crystal, symmetry, system, theory, remark, result
gas-phase dissociative electron attachment e⁻ + TiMeCl3 → TiCl3⁻ + CH3, -, -, r2SCAN-D4//ωB97X-D3(BJ), not checked against measurements, thermochemical threshold E_th(0 K) 0.46 eV
InGaZnO₄, "P2/m, monoclinic", "Mn incorporated on the Ga sublattice (MnGa), Ga and Zn ordered in rows, charge +1, spin 3/2, about Cs symmetry, nucleus: Mn with 5 O at 1.78 to 2.02 Å, part of the defect and with the most spin", HSE06, "transition-metal guests' couplings missed their lab check; the orbital term is left out, and may be large", smallest-magnitude principal value of the ⁵⁵Mn hyperfine tensor -107 MHz; ⁵⁵Mn principal hyperfine coupling constant of intermediate magnitude -108 MHz; largest-magnitude principal value of the ⁵⁵Mn hyperfine tensor -137 MHz; contact hyperfine coupling of manganese-55 arising from core spin polarization -246 MHz